Computed values

Within ωB97X-D3(BJ), gaseous Y(OAc)3 (name: tris(acetato)yttrium) is found to have a Hirshfeld charge on Y of 0.82 e and a Hirshfeld charge on each acetato ligand of -0.27 e. Within ωB97X-D3(BJ), gaseous YH(NEtMe)2⁻ (doublet, anion of: bis(ethylmethylamido)hydridoyttrium) is found to have a Hirshfeld charge on Y of 0.12 e, a Hirshfeld atomic charge of the terminal H on the Y centre of -0.30 e, a least positive Hirshfeld charge on one ethylmethylamido ligand of -0.41 e, a most positive Hirshfeld charge on one ethylmethylamido ligand of -0.40 e, a Hirshfeld spin density on Y of 0.87 and a Hirshfeld spin on the terminal H bound directly to the central Y of 0.01.